{"formula": "non-crystalline Ga-Zn oxide of metal composition Ga:Zn = 1:5", "case": "Zn atom (bonded to 5 O; 3.64 Å from the defect) at an O vacancy holding one H (charge +1; as H on metal; the missing O was bonded to 4 Zn; nearest metals Zn at 1.9 Å, Zn at 2.0 Å, Zn at 2.0 Å, Zn at 2.4 Å and Zn at 3.1 Å)", "xc": "LAK on r2SCAN geometries", "remark": "such values missed their lab check; a learned potential made the glass", "⁶⁷Zn quadrupole coupling constant (C_Q) [MHz]": -13.1}
{"formula": "non-crystalline In-Zn oxide of metal composition In:Zn = 1:2", "case": "Zn atom (neighbours O at 1.98, 2.00 and 2.02 Å; H at 1.62 Å; nearest metal Zn at 2.80 Å; 1.62 Å from the defect) at an O vacancy holding two H (charge 0; as two H on metals; the missing O was bonded to 1 In and 3 Zn; nearest metals Zn at 1.8 Å, In at 1.8 Å, Zn at 2.2 Å, Zn at 2.7 Å and In at 3.2 Å)", "xc": "HSE06 on r2SCAN geometries", "remark": "such values missed their lab check; a learned potential made the glass", "⁶⁷Zn quadrupole coupling constant (C_Q) [MHz]": 29.5, "electric-field-gradient (EFG) asymmetry η": 0.53}
{"formula": "non-crystalline Ga-Zn oxide of metal composition Ga:Zn = 1:2", "case": "Zn atom (bonded to 4 O; 2.66 Å from the defect) at interstitial H (charge -1; as a hydroxyl; nearest metals Zn at 2.3 Å, Zn at 2.4 Å, Zn at 2.4 Å, Zn at 2.7 Å and Ga at 2.9 Å)", "xc": "HSE06 on r2SCAN geometries", "remark": "such values missed their lab check; a learned potential made the glass; it may ionize in a larger cell; metals trap two of the electrons, and in HSE06 such forms are almost never as stable as charge +1; includes a lasting rearrangement of the glass", "⁶⁷Zn quadrupole coupling constant (C_Q) [MHz]": -7.2}
{"formula": "amorphous Ga-Zn oxide (Ga:Zn = 1:1)", "case": "Zn atom (bonded to 4 O; 3.89 Å from the defect) at an O vacancy holding one H (charge +1; as H on metal; the missing O was bonded to 1 Ga and 3 Zn; nearest metals Zn at 1.7 Å, Zn at 2.0 Å, Ga at 2.1 Å, Zn at 2.9 Å and Ga at 3.4 Å)", "xc": "r²SCAN", "remark": "such values missed their lab check; a learned potential made the glass", "⁶⁷Zn quadrupole coupling constant (C_Q) [MHz]": 23.9, "electric-field-gradient (EFG) asymmetry η": 0.45}